First-principles data

Compound; Space group; Case; Functional; Remark; Result
copper; Fm-3m, No. 225; freestanding 1.24 nm thick membrane with (111) surface orientation, made, 6 atomic layers thick, top surface covered by an ordered chlorine overlayer at 9 atoms nm⁻², T = 300 K, current ∥ [1-21]; r2SCAN; "not checked against measurements; the adsorbed atoms are so close that they probably repel and overlap"; "ballistic conductance per unit width at E − EF = -0.2 eV 17.2 G₀/nm; ballistic conductance per unit width at E − EF = -0.1 eV 17.7 G₀/nm; ballistic conductance per unit width at E − EF = +0.1 eV 16.7 G₀/nm; ballistic conductance per unit width at E − EF = +0.2 eV 16.1 G₀/nm"
ZnF2(110); -; reaction Zn* + 2 F* + CH3COOH(g) → Zn vacancy + ZnF(CH3COO)(g) + HF(g) at a top Zn atom (originally bonded to 5 F), 1.65 nm² surface cell; r²SCAN+rVV10; this method missed its lab check on which materials etch; overall reaction energy per atom removed 3.81 eV